Within DFT-r2SCAN, the (011) surface of Y2RhCuAs2 (Pmmn) is found to have an E<sub>vac</sub> − E<sub>F</sub> of 3.61 eV.
The (21-30) surface of MnAl2Si (P63/mmc) was studied in DFT-r2SCAN, where its surface energy γ equals 1.48 J/m^2.
In2TiO5 (Cmcm) was studied in r²SCAN+rVV10, where its volume equals 13.2 Å3/atom.
KBa<sub>3</sub>Ge<sub>2</sub>Ta<sub>2</sub>O<sub>12</sub> (#224) was studied in DFT-r2SCAN, where its crystallographic density D<sub>x</sub> equals 7.34 g/cc, its decomposition energy ΔE<sub>d</sub> (compound minus competing phases) equals 153 meV/atom, its E<sub>coh</sub> per atom equals 5.90 eV per atom and its total density of states (TDOS) at E<sub>F</sub> equals 0.14 per eV per atom.